Simulation summary

DD-PBE0 on HSE06 geometries gives Mg on Al's site next to a vacancy of N in wurtzite AlN [P63mc] (charge -1, spin 1/2, about Cs symmetry, nucleus: N with 4 Al at 1.88 to 1.90 Å, 1.9 Å from the atom with the most spin) an a<sub>iso</sub>(¹⁴N) of 25.5 MHz, a nitrogen-14 anisotropic hyperfine parameter (A∥ − a)/2 of 2.34 MHz, a ¹⁴N quadrupole coupling constant e²qQ/h of -0.07 MHz and a ∫(ρ↑ − ρ↓) dV over the atom's Voronoi cell of 0.053 electrons.
DD-PBE0 on HSE06 geometries gives Ag on Ga's site in wurtzite GaN [P63mc] (charge -1, spin 1/2, about C3v symmetry, nucleus: N with 4 Ga at 1.94 to 1.96 Å, 3.04 Å from the atom with the most spin, mean of 3 alike) an a<sub>iso</sub>(¹⁴N) of 2.94 MHz, a nitrogen-14 anisotropic hyperfine parameter (A∥ − a)/2 of 1.15 MHz, a ¹⁴N quadrupole coupling constant e²qQ/h of 0.08 MHz and a ∫(ρ↑ − ρ↓) dV over the atom's Voronoi cell of 0.020 electrons.